PET-OMat-S (machine-learned potential) predicts that Mn$_2$CoIn in F-43m (+3.6% biaxial strain in the (001) plane, other dimensions held) has an energy relative to the unstrained cell of 35.53 meV/atom and a mean in-plane stress, positive in tension of 9.151 GPa.
MACE-MPA-0 (machine-learned potential) gives Co$_3$Pt$_2$ in P-3m1 (+1.5% biaxial strain in the (0001) plane, other dimensions held) an energy relative to the unstrained cell of 9.714 meV/atom and a mean in-plane stress, positive in tension of 7.507 GPa.
HISS predicts that manganese aluminum boride MAB phase in Cmmm (-2.4% biaxial strain in the (100) plane) (remark: doubtful) has an energy relative to the unstrained cell of 13.71 meV/atom and a mean in-plane stress, positive in tension of -11.13 GPa.
PET-OMat-S+D3(BJ) (machine-learned potential) predicts that ordered Hf$_{0.5}$Zr$_{0.5}$Se$_5$ in Amm2 (-1.2% biaxial strain in the (001) plane) has an energy relative to the unstrained cell of 2.472 meV/atom and a mean in-plane stress, positive in tension of -1.352 GPa.
MACE-MPA-0 (machine-learned potential) gives B1 niobium monocarbide (+3.38% shear strain between [110] and [001]) an energy relative to the unstrained cell of 5.710 meV/atom and a shear stress of 4.730 GPa.
PBEsol predicts that ordered In$_{0.5}$Ga$_{0.5}$As in P3m1 (+2.4% biaxial strain in the (10-10) plane, other dimensions held) has an energy relative to the unstrained cell of 12.21 meV/atom and a mean in-plane stress, positive in tension of 3.143 GPa.
SevenNet-l3i5 (machine-learned potential) gives Ca3Ga3Si2SbO14 in P321 (+3% biaxial strain in the (0001) plane) an energy relative to the unstrained cell of 11.02 meV/atom and a mean in-plane stress, positive in tension of 4.438 GPa.
PET-MAD-S 1.6 (machine-learned potential) gives chalcopyrite-type CuPN$_2$ (+2.4% biaxial strain in the (001) plane, other dimensions held) an energy relative to the unstrained cell of 13.14 meV/atom and a mean in-plane stress, positive in tension of 8.635 GPa.
PET-OMAD-S (machine-learned potential) gives BaLa$_2$MgS$_5$ in I4/mcm (+2% uniaxial strain along [110]) an energy relative to the unstrained cell of 1.572 meV/atom and a uniaxial stress, positive in tension of 1.088 GPa.
WC predicts that chalcopyrite silver thiogallate in I-42d (+2% uniaxial strain along [100]) has an energy relative to the unstrained cell of 1.092 meV/atom and a uniaxial stress, positive in tension of 0.802 GPa.
MACE-MPA-0 (machine-learned potential) gives Mg$_4$Sc$_5$Ni in P4/mmm (+1% uniaxial strain along [001]) an energy relative to the unstrained cell of 0.148 meV/atom and a uniaxial stress, positive in tension of 0.219 GPa.
PET-OMAD-S (machine-learned potential) predicts that V3Mo4 in I4/mmm (-0.75% biaxial strain in the (110) plane) has an energy relative to the unstrained cell of 1.298 meV/atom and a mean in-plane stress, positive in tension of -2.022 GPa.
MACE-MPA-0 (machine-learned potential) gives TaO$_2$ (tantalum dioxide) in I4$_1$/a (+1.5% shear strain between [110] and [001]) an energy relative to the unstrained cell of 0.748 meV/atom and a shear stress of 1.329 GPa.
r2SCAN gives La$_2$InO$_2$ in I4/mmm (+1.6% biaxial strain in the (001) plane) an energy relative to the unstrained cell of 3.313 meV/atom and a mean in-plane stress, positive in tension of 0.803 GPa.
PET-OMAD-S+D3(BJ) (machine-learned potential) predicts that GaAl$_5$P$_4$As$_2$ in Cm (+2% biaxial strain in the (001) plane, other dimensions held) has an energy relative to the unstrained cell of 9.378 meV/atom and a mean in-plane stress, positive in tension of 3.485 GPa.
r2SCAN gives K$_5$PdAgO$_2$ in P4/mmm (+2% uniaxial strain along [001], other dimensions held) an energy relative to the unstrained cell of 1.950 meV/atom and a uniaxial stress, positive in tension of 1.182 GPa.
r2SCAN predicts that ordered Ga$_{0.75}$Al$_{0.25}$As$_{0.75}$Sb$_{0.25}$ in R3m (+2.4% biaxial strain in the (0001) plane) has an energy relative to the unstrained cell of 12.56 meV/atom and a mean in-plane stress, positive in tension of 3.372 GPa.
MACE-MPA-0 (machine-learned potential) gives Hg$_2$Zn$_5$S$_5$Se$_2$ in R3m (-0.8% biaxial strain in the (0001) plane) an energy relative to the unstrained cell of 1.048 meV/atom and a mean in-plane stress, positive in tension of -0.920 GPa.
PET-OMat-S (machine-learned potential) gives MoRuIrO$_6$ in P3m1 (-1.2% biaxial strain in the (0001) plane) an energy relative to the unstrained cell of 3.738 meV/atom and a mean in-plane stress, positive in tension of -5.009 GPa.
rigid-ion Morse (force field) gives anatase titania (-0.5% uniaxial strain along [100]) an energy relative to the unstrained cell of 0.218 meV/atom and a uniaxial stress, positive in tension of -1.224 GPa.
PET-OMat-S (machine-learned potential) gives ScAuAl in P-62c (-0.8% biaxial strain in the (10-10) plane) an energy relative to the unstrained cell of 1.119 meV/atom and a mean in-plane stress, positive in tension of -1.253 GPa.
PET-OMAD-S (machine-learned potential) predicts that Pb$_5$HgSe$_6$ in C2/m (+1.5% biaxial strain in the (001) plane, other dimensions held) has an energy relative to the unstrained cell of 4.029 meV/atom and a mean in-plane stress, positive in tension of 1.509 GPa.
rVV10 predicts that C12H10Cl2HgN2O4 in P-1 (-3% biaxial strain in the (001) plane) has an energy relative to the unstrained cell of 1.765 meV/atom and a mean in-plane stress, positive in tension of -0.883 GPa.
BEEF-vdW gives CaSn$_4$Se$_5$ in R-3m (+2.4% shear strain between [0001] and [11-20]) an energy relative to the unstrained cell of 1.951 meV/atom and a shear stress of 0.905 GPa.
PET-OMat-S (machine-learned potential) predicts that Pb$_6$STe$_5$ in C2/m (+1% biaxial strain in the (010) plane) has an energy relative to the unstrained cell of 1.402 meV/atom and a mean in-plane stress, positive in tension of 0.638 GPa.
PET-MAD-S 1.6 (machine-learned potential) predicts that HfNi$_4$S$_4$ in I-42m (+1% biaxial strain in the (110) plane) has an energy relative to the unstrained cell of 1.399 meV/atom and a mean in-plane stress, positive in tension of 1.389 GPa.
rVV10 predicts that SrSb$_4$O$_6$Br$_2$ in I4/mmm (-0.75% biaxial strain in the (001) plane) has an energy relative to the unstrained cell of 1.123 meV/atom and a mean in-plane stress, positive in tension of -1.291 GPa.
PET-OMAD-S+D3(BJ) (machine-learned potential) predicts that ordered CuI$_{0.75}$Cl$_{0.25}$ in P-43m (-1.5% biaxial strain in the (001) plane) has an energy relative to the unstrained cell of 1.531 meV/atom and a mean in-plane stress, positive in tension of -0.673 GPa.
PET-OMat-S (machine-learned potential) gives ScNb2O6 in P21 (-1% uniaxial strain along [100]) an energy relative to the unstrained cell of 0.513 meV/atom and a uniaxial stress, positive in tension of -1.338 GPa.
r2SCAN+D3(BJ) gives Sb2AsS2 in C2/m (+1.5% biaxial strain in the (001) plane) an energy relative to the unstrained cell of 2.532 meV/atom and a mean in-plane stress, positive in tension of 1.079 GPa.
BKS (force field) gives β-tridymite silicon dioxide in P6$_3$/mmc (+1.5% shear strain between [11-20] and [0001]) an energy relative to the unstrained cell of 0.558 meV/atom and a shear stress of 0.704 GPa.
PET-OMat-S (machine-learned potential) gives B1 zinc(II) oxide (-1.5% uniaxial strain along [001]) an energy relative to the unstrained cell of 0.785 meV/atom and a uniaxial stress, positive in tension of -1.613 GPa.